{"formula": "orthorhombic SrHN(110) surface", "sg": "Cmcm, no. 63", "case": "12.0 Å film", "xc": "hybrid DFT (HSE06)", "calculated lowest direct band-gap energy E_dir [eV]": 2.069}
{"formula": "pyrite-type FeTe2(001) surface", "sg": "Pa-3, no. 205", "case": "15.4 Å film", "xc": "hybrid DFT (HSE06)", "calculated lowest direct band-gap energy E_dir [eV]": 1.411}